Within r2SCAN+rVV10, a shorted capacitor of tetragonal (P4mm) BaTiO3 (001) between Pt(001) electrodes (17 cation planes thick, ending in TiO2, fcc Pt strained to fit the film, abrupt single-domain model, with Sn in place of all the outermost cations at its top interface, polarized toward the top interface, reached by spontaneous reversal from the opposite polarity, planes counted from the interface that the polarization points away from) (remark: not checked against measurements) is found to have a DOS at the Fermi level in cation layer 13 of 0.00034 per eV per cation, a DOS at the Fermi level in cation layer 14 of 0.00031 per eV per cation, a DOS at the Fermi level in cation layer 15 of 0.010 per eV per cation, a DOS at the Fermi level in cation layer 16 of 0.017 per eV per cation and a DOS at the Fermi level in cation layer 17 of 0.089 per eV per cation.